Simulation summary

| Formula | Case | Functional | Remark | Bond length d(W-H) [angstrom] | Smallest bond length d(W–W) [angstrom] | Largest bond length d(W–W) [angstrom] | W–B bond length to the adsorbate [angstrom] |
|---|---|---|---|---|---|---|---|
| bare W(110) | surface W atom (bonded to H and 10 W, and to B of the adsorbate; level with the adsorbate-free surface's top heavy atom; one of 2 alike) beside the adsorbed product of the step B2H6 → H* + B2H5* (B2H6 dissociates at its B-H bond), coverage 0.88 per nm² | r2SCAN+rVV10 | the product may have lower forms | 1.90 | 2.71 | 3.18 | 2.27 |